Simulation summary

compound  symmetry  case  method  remark  substitution energy [eV]
C3GeSi3Sn  P3m1  Ga at the Ge position (GaGe), 1 in 4  LDA  doubtful: it includes the strain energy of another functional's geometry  -0.32
gahnite (Al2O4Zn)  -  Ge at the Al position (GeAl), 1 in 8  PET-MAD-S 1.6 (machine-learned potential)  -  5.59
wurtzite AlAs  P63mc  Ge at the Al position (GeAl), 1 in 18  r2SCAN  doubtful  2.03
As2Co2Cs  I4/mmm  Ni at the Co position (NiCo), 1 in 10  optB88-vdW  doubtful: it includes the strain energy of another functional's geometry  0.20
N3Sc2Y  Cmcm  Ge at the N position (GeN) (next to 5 Sc and 1 Y), 1 in 12  r2SCAN  -  6.06
WMo3S8  Pmm2  Bi substituting for Mo (site 2 of 3), 1 in 6  PBE+D3(BJ)  -  6.31
GeSi  P-1  Co at the Si position (CoSi) (next to 1 Ge and 3 Si), 1 in 16  SevenNet-l3i5 (machine-learned potential)  -  0.90
MgO3Si  C2/m  Ga at the Mg position (GaMg), 1 in 6  SevenNet-l3i5 (machine-learned potential)  doubtful: it relaxed to a cell whose proportions differ from the given one's by over 8%  3.38
Cu3Ni3Sn2  Pmm2  Ag at the Cu position (AgCu) (site 2 of 2), 1 in 12  PBEsol  -  0.46
MoSi6W2  Fmmm  Cr at the W position (CrW), 1 in 6  r2SCAN  -  0.43
Mo2S5Se3W2  P3m1  Cl at the S position (ClS) (site 4 of 5), 1 in 15  r2SCAN+rVV10  doubtful: it includes the strain energy of another functional's geometry  1.53
AlGaN2  P3m1  B at the Ga position (BGa), 1 in 9  LDA  doubtful: it includes the strain energy of another functional's geometry  -0.03